Computed values

| formula | space group | functional | net spin moment [μB/atom] |
|---|---|---|---|
| Ba₂Zr₇O₁₆ | R3̄, no. 148 | r2SCAN | 0.00 |